Formula & System & Theory & Remark & Hirshfeld magnetic moment of Ni [μB] & net magnetic moment (spin) [μB] \\
\hline
one nickel atom on a free-standing, defect-free graphene sheet & at the saddle point for penetration through the sheet & r²SCAN+rVV10 & the spin state depends on the k-mesh & 0.00 & 0 \\
lone nickel atom on a free-standing one-layer 1T-HfS2 membrane with two S vacancies, one in each face and as near each other as possible & at its landing site & r²SCAN+rVV10 & the spin state depends on the k-mesh & 0.03 & 2 \\